Simulation summary

Crystal  Space group  Case  Method  Remark  Result
monoclinic hafnium(IV) oxide  P2₁/c  Lu-Mg pair (Lu_Hf–Mg_Hf)  hybrid DFT (HSE06)  -  defect magnetic moment μ in the q = -3 state 0 μ_B
GaN (gallium mononitride)  -  N-site P (P_N)  hybrid DFT (HSE06)  -  defect magnetic moment μ in the q = +1 state 1 μ_B; defect magnetic moment μ in the q = 0 state 0 μ_B
alpha-quartz silicon(IV) oxide  -  C-C pair (C_Si–C_Si)  hybrid DFT (HSE06)  -  defect magnetic moment μ in the q = +1 state 1 μ_B
4H-SiC  P63mc  Sc on Si's site next to a vacancy of Si  hybrid DFT (HSE06)  Sc_Si–v_Si(-3) can rearrange into a lower defect; Sc_Si–v_Si can rearrange into a lower defect; another spin is within 0.1 eV  defect magnetic moment μ in the q = -3 state 2 μ_B
β-gallium sesquioxide  -  F-H pair (F_O–Hᵢ)  hybrid DFT (HSE06)  -  defect magnetic moment μ in the q = +2 state 0 μ_B; defect magnetic moment μ in the q = 0 state 0 μ_B
α-aluminum(III) oxide  R-3c  O-site N (N_O)  hybrid DFT (HSE06)  another spin is within 0.1 eV  defect magnetic moment μ in the q = +1 state 0 μ_B
monoclinic zirconium(IV) oxide  P2₁/c  O-site F (F_O)  hybrid DFT (HSE06)  -  defect magnetic moment μ in the q = +1 state 0 μ_B; defect magnetic moment μ in the q = 0 state 1 μ_B